DFT results

## L10 TiIr
r²SCAN results
ΔEf: -0.93 eV atom⁻¹

## CdBe3Te4(102) surface (I-42m)
r2SCAN+rVV10 results
γ_surf: 0.47 J/m2

## DyZnAsO (P63mc)
HSE06 results
crystallographic density Dx: 7.47 g/cm³
decomposition energy (negative if stable): 128 meV atom⁻¹

## Pd30Zn4As (Pmmm)
r²SCAN results
shear modulus of elasticity: 50 GPa
elastic modulus: 136 GPa

## ordered Sc3In0.5Ga0.5(11-22) surface (P-6m2)
r²SCAN results
work function φ: 3.05 eV

## MgNi (Cmcm)
r²SCAN results
cell volume per atom: 14.4 A^3/atom

## SrPb2Ir3O11 (Pn-3)
r²SCAN results
cell volume per atom: 12.8 A^3/atom

## Ba4Bi2Se (I-42d)
r²SCAN results
cell volume per atom: 41.1 A^3/atom

## ZnBeSe2 (Pmc21), carriers: holes
full matrix elements in PBEsol, on HSE06's bands results
μh from full matrix elements: 110 cm²/(V s)

## Co3Ni2BeGe3 (P63/mmc)
r²SCAN results
ΔEf: -0.09 eV atom⁻¹

## RuSi2 (C2/m), (110) surface
r²SCAN results
γ_surf: 1.72 J/m2

## Ca3Y2Si3O12 (I41/acd)
r²SCAN results
bulk modulus: 144 GPa

## Pb2Sc4HfO12 (P-1), neutral oxygen vacancy (VO)
r²SCAN results
change in net magnetic moment per vacancy: 0.00 μB

## LaLuSe3 (P21/m), (121) surface
r2SCAN+rVV10 results
VBM depth below vacuum: 5.61 eV

## Zr2NiSi4SbTe (P4/nmm), (001) surface
r²SCAN results
remark: on (001), next to Te and Zr
r2SCAN activation energy for H2 dissociation from the gas phase: 2.06 eV
transition-state energy ETS for dissociative adsorption of H2 (r²SCAN): 2.06 eV

## SrCoSi (P4/nmm)
r²SCAN results
shear modulus of elasticity: 31 GPa
elastic modulus: 74 GPa